compound, system, method, result
transition state 3 of HF2⁻/NH4⁺ attack on the Si-N bond of the SiCN model cluster Si(CH3)(NH2)2-NHSiH3 in water, "3 further explicit waters, etchant at 1 mol/L, its parts already together, associative path; at this point: Si-F forms", B3LYP-D4/C-PCM, distance between the central Si and the leaving N 1.735 Å; imaginary frequency (absolute value) 74 1/cm; bond-forming Si–F distance 2.660 Å; ∠(incoming group···central atom–leaving group) 170 °
fifth transition state in the aqueous cleavage of the Si-N bond of Si(NH2)2-NH in the ring Si(NH2)2NH(SiH2NH)3 (a cluster model of silicon nitride) by water (helped by H3PO4), "3 further explicit waters, etchant at 1 mol/L, associative path; at this point: Si-O breaks", B3LYP-D4/C-PCM, distance between the central Si and the leaving N 1.774 Å; imaginary frequency (absolute value) 46 1/cm
second transition state in the aqueous cleavage of the Si-N bond of Si(NH2)2(OH)-NH2 (a cluster model of silicon nitride) by F⁻ with NH4⁺, "3 further explicit waters, etchant at 1 mol/L, its parts already together, associative path; at this point: Si-N breaks", B3LYP-D4/C-PCM, distance between the central Si and the leaving N 3.021 Å; imaginary frequency (absolute value) 55 1/cm
"third intermediate (INT3) in the H3PO4-assisted aqueous hydrolysis of the Si-N bond of Si(OH)3-NHSi(NH2)3, a silicon nitride cluster model", "3 further explicit waters, etchant at 1 mol/L, associative path; at this point: adduct", B3LYP-D4/C-PCM, distance between the central Si and the leaving N 2.066 Å